* ordered Hf0.5Zr0.5O2 in Pc, H_{i}–W_{Hf}, total magnetization (μB): 2 for q = +1, 1 for q = 0, metastable minimum for q = +1: HSE06 hybrid DFT (remark: a lower electronic state was found; one vibration describes it poorly; the host also self-traps holes; from an extrapolated curve; such barriers missed their lab check, and real ones can be far lower) ΔEb for h⁺ capture (Marcus), initial charge state 0 0.10 eV